{"formula": "stannite CuZn2GaSe4", "sg": "I-42m", "case": "(101) surface, ending in half a plane of Cu over Se, from the bulk band edges", "xc": "hybrid DFT (HSE06)", "CBM depth below vacuum [eV]": 4.0}
{"formula": "InVF4 (100) surface", "sg": "C2/c, no. 15", "case": "top layer a half-occupied layer of In, then F, from the bulk band edges", "xc": "hybrid DFT (HSE06)", "CBM depth below vacuum [eV]": 3.0}